Sr2Zn4GaSn3 (space group P-4m2), Bi substituting for Sn (4-fold site), 1 in 12 / r²SCAN+D3(BJ)-ATM / DOS near EF (about ±0.4 eV) 0.231 states/eV per atom